Calculated properties

crystal	symmetry	system	functional	remark	electronic DOS in a window of about ±0.2 eV centered on the Fermi energy [states/eV per atom]
hexagonal TaTe2	P63mc	2D slab, layer count 2	PBE+D3(BJ)	-	0.893
rhombohedral GeSb2Se2Te2	R-3m	(10-11) face, 3.5 Å slab	r²SCAN+rVV10	doubtful	0.408
tetragonal GeSi2C2Sn	I-4m2	-	WC	-	0.129
hexagonal TlGaSeTe	P63mc	2D slab, layer count 2	PBE+D3+SOC	-	0.111
cubic YHg	Pm-3m	(110) face, 7.8 Å slab	r²SCAN	doubtful	0.879
1T-TiSSe	-	2D slab, layer count 2	LDA	-	0.260
Si3CGe2	I-4m2	(100) surface, 5.4 Å film	PBEsol	-	0.424
Nb	-	(110) thin film, ≈9 Å thick, Nb → Ta substitution at the outermost Nb sites	PBEsol	-	1.500